Simulation summary

According to HSE06, KTlGe2Br6 [R3] (remark: without LO-TO splitting) has a highest Γ-point phonon frequency of 222 1/cm.

At the PBEsol level, BaNi2As2 [I4/mmm, #139] (in the unit cell of BaRu2As2) shows a ρ × λ parallel to the c axis of 27.77 10⁻¹⁶ Ω m².

At the r2SCAN level, Cu2Pt3 [P-3m1, #164] (in the unit cell of Cu2Al3) shows an electronic density of states near the Fermi level (within about 0.2 eV) of 1.234 states/eV per atom.

At the HISS level, NiPd2Zn [Fm-3m, #225] shows a computed VBM–CBM gap of 0.00 eV.

At the HSE06 level, Cd2HgMg2S5 [R3m, #160] shows a CBM effective mass of 0.19 m_0.

According to PBEsol, V3Cu [Cmmm, #65] (in the unit cell of V3Pd) has an electronic density of states near the Fermi level (within about 0.2 eV) of 1.113 states/eV per atom, a ⟨v_F⟩ of 2.634 10⁵ m/s, an orientationally averaged unscreened plasma frequency of 4.867 eV and a bulk resistivity × MFP, directional mean of 7.332 10⁻¹⁶ Ω m².

At the PBEsol level, Cs3RbAu2P2 [Pm] shows an average volume per atom of 32.6 Å^3/atom.

According to HSE06, Mg2Cd3S3Se2 [R3m, #160] (+1.5% (0001) biaxial strain) has a computed VBM–CBM gap of 1.95 eV.